Calculated properties

We ran DFT-HSE06 on the (112̄0) face of rhombohedral lanthanum cobalt manganite (La₂CoMnO₆) (space group R3̄, #148) (film thickness 10.9 Å) and found that its calculated band gap is 1.61 eV.
We ran DFT-PBEsol on an orthorhombic NbScB₃(001) slab (space group Cmcm, #63) (film thickness 7.8 Å) and found that its calculated band gap is 0.00 eV.
We ran DFT-HSE06 on a tetragonal Ga₄PdSc₅(110) slab (space group P4/mmm, #123) (film thickness 7.0 Å) and found that its calculated band gap is 0.00 eV.
We ran DFT-HSE06 on triclinic Ta₄WCrZr₂C₈ (space group P1̄, #2) and found that its calculated band gap is 0.00 eV.
We ran DFT-r2SCAN on a rhombohedral InZnPd₄Sc₂(101̄0) slab (space group R3̄m, #166) (film thickness 6.5 Å) and found that its calculated band gap is 0.00 eV.
We ran DFT-r2SCAN on a hexagonal Hg₂U(112̄0) slab (space group P6/mmm, #191) (film thickness 5.1 Å) and found that its calculated band gap is 0.00 eV.
We ran HISS on a monoclinic Pt₅Rh₅Nb₂(100) slab (space group C2/m, #12) (film thickness 5.2 Å) and found that its calculated band gap is 0.00 eV.
We ran DFT-PBEsol on WMoGe4 (space group P4/mmm) and found that its calculated band gap is 0.00 eV.